First-principles data

Q: What does HSE06-D3(BJ)//r2SCAN+rVV10 give for the reaction Zn(NMe3)2* + 2 Cl* → Zn vacancy + ZnCl2(NMe3)2(g) at a top Zn atom (originally bonded to 4 Cl) on (100) crystal face of the δ form of ZnCl₂ (1.82 nm² cell) (remark: not checked against measurements; a state may be metastable; includes a rearrangement of the surface)?
A: The desorption energy (E_des) of the etch product is 1.64 eV.

Task: estimate the PBE0-D3(BJ) result for gaseous BMe2(OEt).
Answer: magnitude of the dipole moment 1.32 D, highest occupied molecular orbital eigenvalue, ε_HOMO -8.06 eV, calculated E_gap (HOMO-LUMO) 7.84 eV, ZPE 390.0 kJ mol⁻¹, S⦵(298 K) 375 J/(mol K) and wavenumber of the strongest IR-active mode in the harmonic approximation 1373 cm-1

Task: estimate the scalar-relativistic LDA result for a free pair of neutral silicon and bismuth atoms (lowest electronic state found, relative to the separate atoms) (remark: not checked against measurements).
Answer: interaction energy ΔE_int at 0.6 Å 973.4 eV, interaction energy ΔE_int at 0.7 Å 588.3 eV, interaction energy ΔE_int at 0.8 Å 360.4 eV and interaction energy ΔE_int at 0.9 Å 223.4 eV

Q: What does rev-vdW-DF2 give for Ru(CH₂CHCHCH₂)(CO)/Ru(0001) (remark: this method missed its lab check)?
A: The formation energy relative to Ru(s), CH₄(g), H₂O(g) and H₂(g) is 4.37 eV.

Q: What does r2SCAN+rVV10 give for polar o-ZrO₂ co-doped with cation-site Al (6.25%) and anion-site F (3.12%) (stress-free, one quasi-random Zr30Al2O62F2 cell) (remark: not checked against measurements)?
A: The Hill-averaged bulk modulus is 196 GPa and the modulus of rigidity (Hill average) is 94 GPa.

Task: estimate the DD-PBE0 on r2SCAN geometries result for an extra Sr atom in amorphous Al2O3 (charge 0, mean over cells' lowest sites) (remark: not checked against measurements; a learned potential made the glass; the glass settled further in some cells; charge or spin leaves the guest in some cells).
Answer: solution energy relative to a free Sr atom -1.11 eV

Q: What does HISS give for Hf at a substitutional site in diamond (C) (net spin 0 μB at charge 0 and 1 μB at charge -1) (remark: this method missed its lab check)?
A: The (0/-) defect level above the top of the valence band is 5.53 eV and the (0/-) defect level below the bottom of the conduction band is 0.49 eV.

Task: estimate the scalar-relativistic PBE0 result for a free pair of neutral beryllium and germanium atoms (lowest electronic state found, head-on collision, by centre-of-mass energy) (remark: not checked against measurements).
Answer: closest-approach distance at 1000 eV 0.3066 angstrom and closest-approach distance at 3000 eV 0.1855 angstrom

Task: estimate the r2SCAN-D4//ωB97X-D3(BJ) result for the gas-phase dissociative electron attachment e⁻ + TiCl(OMe)2 → Ti(OMe)2 + Cl⁻ (remark: not checked against measurements).
Answer: thermochemical threshold E_th(0 K) 1.45 eV

Q: What does LAK on r2SCAN geometries give for an O atom (bonded to 2 Ga and 2 Zn at 1.82 to 2.39 Å) in gallium zinc oxide (amorphous, 1 Ga per 1 Zn) (defect-free, quenched sample 1) (remark: such values missed their lab check; a learned potential made the glass)?
A: The ¹⁷O C_Q is -4.14 MHz.

Q: What does r2SCAN+rVV10//rev-vdW-DF2 give for MoO₂Br₂ on Br/Mo(110) at an Br precoverage of 5.3 atoms/nm² (1.12 nm² cell) (remark: the same calculation in rev-vdW-DF2 missed its lab check on clean surfaces; the layer rearranges into a higher form than its reference, and a lower one may exist; it may split as it lands)?
A: The E_ads − E_ads(clean surface), positive if weaker is 1.91 eV.

Task: estimate the r²SCAN result for O vacancy decorated with 2 H atoms near the amorphous Al₂O₃/amorphous InGa₃Zn₂O₈ interface (5.2 Å into the amorphous Al2O3 from interface 1) (remark: one site in one model; shallow levels aren't counted; the passivant doesn't stay bonded at the defect).
Answer: equilibrium charge state for E_F = E_VBM of a-InGa₃Zn₂O₈ 4 e and stable charge state with the Fermi level at the conduction band minimum of a-InGa₃Zn₂O₈ 2 e

Q: What does PBEsol ΔSCF on r2SCAN+rVV10 geometries give for an S atom (bonded to H and C, and to Ir of the surface) of intact adsorbed EtSH on pristine iridium (111) substrate (coverage 0.98 per nm²) (remark: not checked against measurements)?
A: The core-level S 2p3/2 binding-energy shift (relative to S bonded to H and C in gaseous EtSH, after adding the adsorbate-free surface's work function) is -0.05 eV.

Q: What does r²SCAN give for Ce-doped polar orthorhombic HfO₂ (Pca2₁) with Ce on 6.25% of cation sites ((111) film at +3% biaxial strain, one quasi-random Hf30Ce2O64 cell, uniform polarization reversal through the tetragonal structure) (remark: the same calculation in r2SCAN+rVV10 missed its lab check; the tetragonal structure is distorted; real films switch at far lower fields)?
A: The intrinsic coercive field from the maximum slope of the switching path, forward is 11.0 MV/cm and the intrinsic coercive field from max. dE/dP along the path, backward switching is 21.6 MV/cm.

Q: What does transition-state theory on r2SCAN-D4//PBE0-D3(BJ) give for the gas-phase reaction VO(OiPr)3 + H2O → VO(OH)(OiPr)2 + iPrOH (remark: not checked against measurements; the barrier from the reactants' complex may be much higher)?
A: The log10 of the reaction frequency per molecule (s⁻¹) in 100 Pa of co-reactant at 200 °C is -1.3, the log10 of the reaction frequency per molecule (s⁻¹) in 100 Pa of co-reactant at 300 °C is -0.6 and the log10 of the reaction frequency per molecule (s⁻¹) in 100 Pa of co-reactant at 400 °C is -0.1.

Q: What does r2SCAN+rVV10 give for O2 adsorbed on α-quartz SiO2(0001) with 9.7 geminal silanols per nm² (coverage 0.70 per nm², intact)?
A: The slab deformation energy is 0.00 eV, the deformation energy of the adsorbate is 0.00 eV, the adsorbate-surface interaction energy E_int at the adsorbed geometry is -0.16 eV, the nonlocal dispersion contribution to the adsorption energy is -0.09 eV, the change in vibrational zero-point energy (ZPE) due to adsorption is 0.01 eV and the highest harmonic vibrational frequency of the adsorbate is 1624 cm-1.